Calculated properties

BaPbZr2O6 [Pmm2], +1.6% uniaxial strain along [001]
functional: PBE0@PBE
calculated smallest direct gap: 5.717 eV

cobalt niobium sulfide CoNb<sub>3</sub>S<sub>6</sub> [#182]
functional: PBEsol
lattice constant a: 5.682 Å
lattice constant c: 11.43 Å
density: 5.510 g/cm³
mean distance to the nearest neighbour: 2.330 Å
shortest distance from S to its first shell of neighbours: 2.279 Å
longest distance from S to its first shell of neighbours: 2.480 Å
measured: a = 5.768, c = 11.886 Å (ordered 2s-NbS2 superstructure, X-ray powder diffraction), density = 5.14 g/cm³ (X-ray)

BaCaCu2Se4 [P4/mmm]
functional: MACE-MPA-0 (machine-learned potential)
lowest optical phonon at the zone centre (negative if imaginary): 28.74 cm⁻¹

MgZn5O6 [Cm]
functional: PBE
electron effective mass: 0.18 electron masses

lutetium silicide LuSi [#63]
functional: r²SCAN+D4
remark: doubtful: it includes the strain energy of another functional's geometry
formation energy: -0.87 eV per atom

Cu<sub>2</sub>ClI [#156]
functional: GFN1-xTB (tight binding)
bulk modulus: 53 GPa

Hg<sub>5</sub>S<sub>3</sub>SeTe [#160], -4.5% biaxial strain in the (0001) plane, other dimensions held
functional: PBEsol
energy relative to the unstrained cell: 46.76 meV/atom
mean in-plane stress, positive in tension: -6.461 GPa

GaAlN2 [Pmn21]
functional: PW91
hole mass (harmonic mean over directions): 0.625 m_e